{"compound": "AgMgZn", "space_group": "Cmcm", "method": "PBEsol", "remark": "doubtful: the cell and its end members may not have kept one structure", "energy of mixing from AgZn2 and AgMg2 in the P63/mmc structure [meV/atom]": -64.03}